compound	symmetry	case	functional	remark	formation energy E_f [eV]
Au2Ag2In	No. 160	point defect V_Ag^0 (next to 9 Ag and 3 In), relative to the pure elements, supercell of 35 atoms	AM05	doubtful: it includes the strain energy of another functional's geometry	0.98
TaNi6In	No. 123	point defect In_Ta^0, relative to the pure elements, supercell of 32 atoms	BEEF-vdW	doubtful: it includes the strain energy of another functional's geometry	1.56
Hf2TiNi4Si4	Immm	neutral Si vacancy (next to 2 Hf, 6 Ni and 1 Ti), 33-atom cell, from the pure elements	r2SCAN meta-GGA	-	3.71
Hf3Cu6Ga5	No. 12	point defect V_Ga^0 (5-fold site), relative to the pure elements, supercell of 28 atoms	DFT (PBEsol)	-	2.17
KLi6IrO6	No. 166	point defect V_Li^0, relative to the pure elements, supercell of 28 atoms	optB88-vdW	doubtful: it includes the strain energy of another functional's geometry	2.99
Cu2ZnO4	No. 160	point defect V_O^0 (site 2 of 4), relative to the pure elements, supercell of 28 atoms	GAM	doubtful: it includes the strain energy of another functional's geometry	-0.33
Mo2CrPtN	No. 123	point defect Mo_Pt^0, relative to the pure elements, supercell of 30 atoms	SevenNet-0 (machine-learned potential)	-	0.31
Ca2PdCuAl4	No. 38	point defect V_Pd^0, relative to the pure elements, supercell of 32 atoms	rev-vdW-DF2	doubtful: it includes the strain energy of another functional's geometry	2.64
Mg3Zn4O7	C2	neutral O interstitial, 28-atom cell, from the pure elements	MACE-MPA-0+D3(BJ) (machine-learned potential)	-	1.34
InGaAlN3	No. 156	point defect V_Al^0, relative to the pure elements, supercell of 24 atoms	r2SCAN meta-GGA	-	8.25
LaZrPd6	No. 123	point defect V_Pd^0 (next to 4 La and 8 Pd), relative to the pure elements, supercell of 32 atoms	OFR2	doubtful: it includes the strain energy of another functional's geometry	1.36
Sc6As2Te3Se	No. 12	point defect V_Sc^0 (next to 2 As, 1 Se and 3 Te), relative to the pure elements, supercell of 36 atoms	OFR2	doubtful: it includes the strain energy of another functional's geometry	1.55
CdSn6ZnO8	No. 6	point defect V_Sn^0 (site 2 of 6), relative to the pure elements, supercell of 32 atoms	r2SCAN meta-GGA	doubtful: it includes the strain energy of another functional's geometry	1.40
HfI3	No. 162	point defect I_i^0, in the iodine-rich limit, using a cell of 24 atoms	DFT-LDA	doubtful: it includes the strain energy of another functional's geometry	-0.20
Hf2TaNb3C6	P-3m1	neutral C vacancy (next to 6 Nb), 48-atom cell, from the pure elements	r2SCAN+SOC	doubtful	0.32
Pt4Cu2Al9	P-1	neutral Cu-on-Pt antisite (next to 8 Al, 1 Cu and 2 Pt), 30-atom cell, from the pure elements	vdW-DF-cx	doubtful: it includes the strain energy of another functional's geometry	1.95
Sr2PtZn3Ge4	No. 115	point defect V_Zn^0 (5-fold site), relative to the pure elements, supercell of 30 atoms	r2SCAN meta-GGA	doubtful	0.76
ordered La3Sn0.5Ge0.5	No. 123	point defect V_Ge^0, relative to the pure elements, supercell of 32 atoms	HSE06 hybrid DFT	doubtful: it includes the strain energy of another functional's geometry	3.14
HgZn3S3Se	No. 160	point defect V_Se^0, relative to the pure elements, supercell of 32 atoms	rev-vdW-DF2	doubtful: it includes the strain energy of another functional's geometry	1.70
La2YRh4Sb3	No. 115	point defect Rh_i^0, relative to the pure elements, supercell of 30 atoms	DFT (PBEsol)	-	-0.38
Ag3Zn3Al2	C2/m	neutral Al-on-Ag antisite (14-fold site), 32-atom cell, from the pure elements	DFT (PBEsol)	-	0.35
Ba8ZnGa2	No. 2	point defect V_Ga^0, relative to the pure elements, supercell of 33 atoms	HSE06 hybrid DFT	doubtful: it includes the strain energy of another functional's geometry	1.42
spinel CdIn2Se4	Fd-3m	neutral In-on-Cd antisite, 28-atom cell, from the pure elements	TM	doubtful: it includes the strain energy of another functional's geometry	0.54
BaOs4Sb12	Im-3	neutral Os vacancy, 34-atom cell, from the pure elements	SCAN+rVV10	doubtful: it includes the strain energy of another functional's geometry	1.26